First-principles data

With r2SCAN+rVV10, we obtain for Zn2Rb2Se2S in C2/m an energy separation ΔE to the next valence band of 0.28 eV.
Calculations on KSiF6 in R-3m with r²SCAN yield a dNN(Si–F) of 1.68 Å and a dNN(K–F) of 2.79 Å.
Calculations on Bi3SbTe6 in R-3m with r2SCAN+rVV10 yield an average Bader charge of Bi of 0.77 e, an average Bader charge of Sb of 0.61 e and an average Bader charge of Te of -0.49 e.
With r²SCAN, we obtain for In2FeSc in Cmcm a ΔHf of -0.1 eV/atom.
With r²SCAN, we obtain for RuCa4N4 in P-1 a C24 of -7.8 GPa, a C25 of -1.7 GPa, a C26 of -1.6 GPa, a C34 of 6.6 GPa, a C35 of 0.1 GPa and a C36 of -10.3 GPa.
With r2SCAN+rVV10, we obtain for MgBa2Cl6 in P21/c a magnitude of CQ(Mg) of 3.36 MHz and a highest nuclear quadrupole resonance frequency of magnesium of 0.922 MHz.
With r2SCAN+U, we obtain for FeTlRb2O4 in I-4 an electron effective mass m* of 0.67 m0.
With r2SCAN+rVV10 shifted to the HSE06 gap, we obtain for HgPdS2 in C2/c a static index of refraction (electronic only) of 2.73, a high-frequency dielectric constant of 7.47, a 589 nm refractive index of 3.06, a birefringence in the long-wavelength limit of 0.263, a birefringence (λ = 589 nm) of 0.436 and a direct-transition absorption onset at α = 1 × 10⁴ cm⁻¹ of 2.51 eV.
With r2SCAN+rVV10, we obtain for IrAg6Cl12 in R-3 a D(EF) of 0.49 per eV per atom.
Calculations on ZnPd4Ba2Ge3 in P-4m2 with r²SCAN yield a real part of the relative permittivity at 633 nm of -7.0 and an imaginary part of the dielectric function at 633 nm of 13.
Calculations on HoPmRb2S4 in P2/m with r2SCAN+rVV10 (remark: 4f levels left out) yield a computed bandgap of 2.5 eV.
With r2SCAN+rVV10 shifted to the HSE06 gap, we obtain for CsK(OH)I in P21/m a static index of refraction (electronic only) of 1.69, a high-frequency dielectric constant of 2.85, a 589 nm refractive index of 1.72, a birefringence in the long-wavelength limit of 0.016, a birefringence (λ = 589 nm) of 0.015 and an Abbe no. of 31.
Calculations on Na8Si7O18 in R-3m with r²SCAN yield a compression modulus of 131 GPa.
With r²SCAN, we obtain for zirconium titanate in P1 an electron effective mass at 3° from the normal to the bc plane of 2.5 m0 and an effective mass of electrons (4° from the normal to the a–c plane) of 46 m0.
With r2SCAN+rVV10, we obtain for CuLiI2 in I-42d an EFG Vzz (Li) of 0.012 ×10²¹ V/m², an electric field gradient asymmetry η at the lithium nucleus of 0.00, a magnitude of CQ(Li) of 0.012 MHz, a highest nuclear quadrupole resonance frequency of lithium of 0.006 MHz, an EFG Vzz (Cu) of -0.181 ×10²¹ V/m² and an electric field gradient asymmetry η at the copper nucleus of 0.00.
Calculations on Y2Ir4CuGa3 in P-4m2 with r²SCAN yield a number of 4d electrons per yttrium atom in filled states of 1.9, an Y 4d-band center vs. EF (occupied states) of -2.85 eV, a number of 5d electrons per iridium atom in filled states of 8.1, an Ir 5d-band center vs. EF (occupied states) of -2.58 eV, a number of 3d electrons per copper atom in filled states of 9.7 and a Cu 3d-band center vs. EF (occupied states) of -2.93 eV.
Calculations on CoIrTe4 in P2/m with r2SCAN+rVV10 yield a C46 of 10.7 GPa.
Calculations on Cr3O8 in C2/m with r2SCAN+U+rVV10 yield an average Bader volume of Cr of 7.0 Å3 and an average Bader volume of O of 14.5 Å3.
Calculations on MnMo3Nb4 in P4/mmm with r²SCAN yield a compression modulus of 186 GPa.
With r2SCAN+rVV10 shifted to the HSE06 gap, we obtain for Al2Sr5As6 in Pbam a static index of refraction (electronic only) of 2.98, a high-frequency dielectric constant of 8.88, a 589 nm refractive index of 3.43, a birefringence in the long-wavelength limit of 0.207, a birefringence (λ = 589 nm) of 0.258 and a direct-transition absorption onset at α = 1 × 10⁴ cm⁻¹ of 1.47 eV.
With r2SCAN+rVV10, we obtain for C7H6FNO in P21/c an energy separation ΔE to the next valence band of 0.00 eV.
With r2SCAN+rVV10, we obtain for Nb2Se3S in P3m1 a dNN(Nb–S) of 2.49 Å and a dNN(Nb–Se) of 2.60 Å.
With r²SCAN, we obtain for ZnHf4PN2 in P-6m2 an unscreened plasma frequency of 3.35 eV, a Fermi velocity vF (rms) of 5.47 ×10⁵ m/s, an electrical resistivity times electron MFP of 24.2 ×10⁻¹⁶ Ω m², a minimum plasma frequency of 2.74 eV, a maximum plasma frequency of 3.62 eV and a ρλ product along the best axis of 21.1 ×10⁻¹⁶ Ω m².
Calculations on In3AuNi2Y3 in P-62m with r²SCAN yield a DOS at EF with SOC of 0.58 per eV per atom.
Calculations on AlMgCa6 in I4/mmm with r²SCAN yield an absorptive part of the interband relative permittivity at 3 eV of 4.7 and an absorptive part of the interband relative permittivity at 5 eV of 2.4.
Calculations on ZrHfSi in P-62m with r²SCAN yield an absorptive part of the interband relative permittivity at 3 eV of 9.5 and an absorptive part of the interband relative permittivity at 5 eV of 8.2.
With r2SCAN+U, we obtain for Cu6CoO8 in Fm-3m an unscreened plasma frequency of 1.77 eV, a Fermi velocity vF (rms) of 2.47 ×10⁵ m/s, an electrical resistivity times electron MFP of 44.2 ×10⁻¹⁶ Ω m² and a current spin polarization of 100 %.
With r2SCAN+rVV10, we obtain for BiSnSr2N in P4/mmm a hyperbolic bandwidth of 0.00 eV and an absorptive part ε2 of the interband dielectric function averaged from 800 to 2500 nm of 27.
Calculations on La2Pt3Ge in Fmmm with r²SCAN yield an absorption cross section per unit volume of a small sphere in water from 400 to 700 nm of 16 μm²/μm³ and an absorption cross section per unit volume of a small sphere in water from 700 to 1350 nm of 5.6 μm²/μm³.
Calculations on SnAg4Sb in P4mm with r²SCAN yield a dNN(Ag–Sn) of 2.80 Å, a dNN(Ag–Sb) of 2.82 Å and a dNN(Ag–Ag) of 2.90 Å.
Calculations on Cs2SnF4 in Cmcm with r2SCAN shifted to the HSE06 gap yield a refractive index along the a axis at 589 nm of 1.60, a b-axis refractive index at 589 nm of 1.59 and a c-axis refractive index at 589 nm of 2.11.
With r²SCAN, we obtain for C14 Cr2Ti a hyperbolic bandwidth of 0.00 eV and an absorptive part ε2 of the interband dielectric function averaged from 800 to 2500 nm of 56.